[rev-vdW-DF2] the reaction ZrBr2* + H* → ZrBr* + HBr* on Al-terminated D023-ZrAl3(110) (remark: this method missed its lab check): activation energy E_a (reference: reactants adsorbed separately) = 2.01 eV
[PBE0-D3(BJ)/SMD//B3LYP-D4] the aqueous cleavage of the Si-O bond of SiH(SiH3)2-OH (a cluster model of silicon) by OH⁻, 3 further explicit waters, etchant at 1 mol/L, associative path (remark: this method missed its lab check): Gibbs free energy barrier at 25 °C (largest rise from the reactants or any preceding minimum) = 55.7 kJ mol⁻¹, lg(k/s⁻¹) per bond from Eyring theory at 25 °C and c(etchant) = 1 mol/L = 3.0
[LAK on r²SCAN geometries] amorphous InZnO_x (In/Zn = 1/5), Zn atom (bonded to 3 O; 3.90 Å from the defect) at interstitial H (charge +1; as a hydroxyl; nearest metals Zn at 2.2 Å, Zn at 2.4 Å, Zn at 2.4 Å, Zn at 2.7 Å and In at 2.7 Å) (remark: such values missed their lab check; a learned potential made the glass; includes a lasting rearrangement of the glass): ⁶⁷Zn NQCC (C_Q) = 52.6 MHz
[RPBE//rev-vdW-DF2] elementary step *SiHI₃ → *SiHI₂ + *I on the Si/Ti-terminated (131) facet of TiSi₂ (C54 structure, a < b < c) (remark: not checked against measurements): ΔE of reaction with adsorbates at infinite separation = -1.20 eV
[r²SCAN on HSE06 geometries] A-lanthanum(III) oxide, Ge_La–Ge_La complex, charge -1, spin 1/2, about C1 symmetry, nucleus: La with 7 O at 2.33 to 2.88 Å, 3.81 Å from the atom with the most spin (remark: this charge is never the stable one): N↑ − N↓ in the atom's Voronoi cell = 0.009 electrons
[HSE06-D3(BJ)//r²SCAN+rVV10] pristine α-quartz SiO₂(0001) reconstructed to close the surface with siloxane bridges, reaction ZrCp(NMe2)3 → Zr(C5H5)(NMe2)2* + NMe2* (dissociative adsorption), cell area 1.44 nm² (remark: r2SCAN+rVV10 missed its lab check on barriers; may be largely strain; the saddle may be that of another motion): E(TS) − E(adsorbed reactants) = 2.97 eV, barrier height measured from the separated reactants = 2.13 eV, maximum cumulative rise in energy from any state to a later one on the reaction profile, net of any dips = 2.97 eV
[r2SCAN meta-GGA] wurtzite aluminum nitride, Hf_Al–B_Al complex, charge state -1 (remark: such values missed their lab check, which had only other elements; the ground state's spin is unsure): defect-induced change in the 2p binding energy of one aluminum atom 2.3 Å from the center of the defect (initial-state model, relative to the perfect crystal) = -0.61 eV, defect-induced change in the 2p binding energy of one aluminum atom 2.7 Å from the center of the defect (initial-state model, relative to the perfect crystal) = -0.26 eV, defect-induced change in the 2p binding energy of one aluminum atom 2.9 Å from the center of the defect (initial-state model, relative to the perfect crystal) = -0.30 eV, initial-state Al 2p ΔBE referenced to the defect-free host (1 atom, distance to defect center 3.4 Å, algebraic minimum over 2 nonequivalent sites at that distance) = -0.40 eV, initial-state Al 2p core-level binding energy shift relative to the pristine crystal for an atom 3.4 Å from the defect center (higher value of 2 inequivalent site types at that distance) = -0.28 eV, defect-induced change in the 2p binding energy of one aluminum atom 4.4 Å from the center of the defect (initial-state model, relative to the perfect crystal) = -0.96 eV
[PBEsol on HSE06 geometries] HfSiO4 (I41/amd), Cu on Hf's site, charge -1, spin 1, about C2v symmetry, nucleus: Cu with 6 O at 1.99 to 2.18 Å, part of the defect and with the most spin (remark: not checked against measurements): C_Q(⁶³Cu) = 8.76 MHz